{"formula": "La2Ir2Ge2C", "sg": "C2/m", "xc": "r2SCAN meta-GGA", "remark": "metallic, and in good metals electrons carry most of the heat", "Pugh's ratio B/G": 1.93, "compressional wave velocity [km/s]": 4.23, "S-wave velocity VS [km/s]": 2.34, "Debye velocity [km/s]": 2.61, "Debye characteristic temperature [K]": 287, "minimum phonon thermal conductivity [W/m·K]": 0.68}
{"formula": "Ag₂Mg₂F₇", "sg": "#227", "xc": "r2SCAN meta-GGA", "remark": "metallic, and in good metals electrons carry most of the heat", "Pugh's ratio B/G": 3.03, "compressional wave velocity [km/s]": 5.35, "S-wave velocity VS [km/s]": 2.56, "Debye velocity [km/s]": 2.88, "Debye characteristic temperature [K]": 372, "minimum phonon thermal conductivity [W/m·K]": 1.1}